Calculations on V on C's site at the coherent twin boundary on (111) in C (Fd-3m) (charge +1) with r2SCAN meta-GGA (remark: the charge may not stay on the guest) yield a magnetic moment of V (on the site nearest the fault plane) of 0.11 μB.
With PBEsol on r²SCAN geometries, we obtain for vacancy-assisted vanadium migration in CuAl$_2$ (I4/mcm, No. 140) (substitutional on the Al site, paired with V_Al) a magnetic moment of V (at the transition state) of 1.76 μB.
With r2SCAN meta-GGA, we obtain for vacancy-assisted vanadium migration in Ta$_2$C (P$\bar{3}$m1, No. 164) (substitutional on the Ta site, paired with V_Ta) a magnetic moment of V (at the transition state) of 0 μB, a relaxation volume (at the transition state) of -6.7 Å³ and a shortest V-C distance (at the transition state) of 2.01 Å.
Calculations on V on Hf's site at the coherent twin boundary through the cations on (111) in HfN (Fm-3m) with r2SCAN meta-GGA yield a magnetic moment of V (on the site nearest the fault plane) of 1.17 μB and a magnetic moment of V (far from the fault) of 1.99 μB.